Simulation summary

rhombohedral LaAlO3, Mg substitutional on Al complexed with a vacancy on the O sublattice, most stable geometry for each charge state by DFT-HSE06 (remark: rough, as the host's stress is far from linear; not checked against measurements) -> pressure coefficient of the (+1/0) transition level relative to the valence band maximum -1 meV/GPa, d[E_C − ε(+1/0)]/dP -8 meV/GPa